Calculated properties

Formula	Theory	Remark	ΔH of reaction at 298 K [kJ mol⁻¹]	Reaction Gibbs energy ΔrG at 100 °C and 1 bar [kJ mol⁻¹]	Reaction Gibbs energy ΔrG at 200 °C and 1 bar [kJ mol⁻¹]	Reaction Gibbs energy ΔrG at 300 °C and 1 bar [kJ mol⁻¹]	Reaction Gibbs energy ΔrG at 400 °C and 1 bar [kJ mol⁻¹]
the gas-phase ligand exchange WO2Cl2 + AlI3 → WO2ClI + AlClI2	ωB97M-V//ωB97X-D3(BJ)	not checked against measurements	-5.0	-11.4	-13.3	-15.1	-17.0